Simulation summary

Calculations on an F atom (bonded to 3 In of the surface) of reacted WF6 (split into F5W (on In and O) and F (on In)) on clean bixbyite In2O3(111) surface (coverage 0.56 per nm²) with PBEsol ΔSCF on r²SCAN+rVV10 geometries (remark: not checked against measurements; other products may be lower) yield a ΔBE(F 1s) vs. F bonded to W in WF6(g) of -3.76 eV.
Calculations on the band of the antisymmetric Si-C stretch of CH3 bonded to Si (mixed with the rock of CH3 bonded to Si; 2 modes per cell) at the reacting site after the step O-H* + SiMe3Cl → O-SiMe3* + HCl on hydroxylated monoclinic HfO2(-111), with 2.3 terminal OH and 2.3 bridging OH per nm² (1.3 nm² cell) with GGA-PBEsol (remark: not checked against measurements; the product may have lower forms) yield an infrared intensity I⊥ (per cell, field perpendicular to the surface plane) of 0.0 km/mol.
Calculations on the step in which adsorbed cyclo[CH2CH2CH2CH2CH2] gives up H to the Si/Ti-terminated TiSi2(131) surface of the C54 phase (axes a < b < c), leaving cyclo[CH2CH2CH2CH2CH]* with harmonic transition-state theory on r²SCAN+rVV10//rev-vdW-DF2 (remark: the same calculation in rev-vdW-DF2 missed its lab check on barriers) yield a log10 of the rate constant of the forward reaction in s⁻¹ at 200 °C of 5.5, a log10 of the rate constant of the forward reaction in s⁻¹ at 300 °C of 6.6, a log10 of the rate constant of the forward reaction in s⁻¹ at 400 °C of 7.4, a log₁₀(k_−1/s⁻¹), reverse step, per site with θ = 1 for each reacting adsorbate, T = 300 °C of 8.1 and a common logarithm of the reaction probability per molecule striking the surface from the gas at 300 °C of -3.1.
Calculations on cleavage through a sheet of Ca on Al sites in the (10-10) plane of AlN (P63mc) (wurtzite structure, 1.62 Ca per nm² or 1 per 4 primitive cells of the plane, neutral cell, cut between atomic planes 1.79 Å apart, with Al and N outermost on both sides, with Ca in the crystal before cleaving) with r²SCAN yield a Bader charge on Ca of 1.42 e, a minimum Ca-N distance of 2.196 Å, an atomic magnetic moment of calcium of 0.04 μB and an out-of-plane expansion at the sheet of 0.12 Å.